{"compound": "gas-phase reaction La(OEt)3 + NH3 → La(NH2)(OEt)2 + EtOH", "method": "PBE0-D3(BJ)", "remark": "not checked against measurements; the saddle lies below the separated products; the reactants first form a complex; the barrier from the reactants' complex may be much higher", "one-step barrier height in enthalpy at 298 K with respect to the free reactants [kJ mol⁻¹]": -8.4, "entropy of the transition state relative to the separated reactants at 298 K and 1 bar, single step [J/(mol K)]": -158}
{"compound": "oxidative addition Ru(CH2CHCHCH2)(CO)2(g) + NH3(g) → RuH(CH2CHCHCH2)(NH2)(CO)2(g)", "method": "CCSD(T)//ωB97X-D3(BJ)", "remark": "the same calculation in ωB97M-V missed its lab check on activation energies; part of the path wasn't followed, so the barrier may be higher; its basis overbinds saddles with such heavy atoms, so the barrier is probably too low", "activation enthalpy at 298 K relative to the separated reactants on the singlet surface [kJ mol⁻¹]": 81.8}
{"compound": "gas-phase reaction W(NtBu)2(NMe2)2 + HF → W(NtBu)2F(NMe2) + HNMe2", "method": "r²SCAN-D4//PBE0-D3(BJ)", "remark": "not checked against measurements; the reactants first form a complex; the barrier from the reactants' complex may be much higher", "one-step barrier height in enthalpy at 298 K with respect to the free reactants [kJ mol⁻¹]": -36.6}
{"compound": "gas-phase oxidative addition Ir(EtCp) + H2O → IrH(EtCp)(OH)", "method": "PW6B95-D3(BJ)//ωB97X-D3(BJ)", "remark": "the same calculation in ωB97M-V missed its lab check on activation energies; strong spin-orbit coupling is left out", "activation enthalpy at 298 K relative to the separated reactants on the singlet surface [kJ mol⁻¹]": -60.7}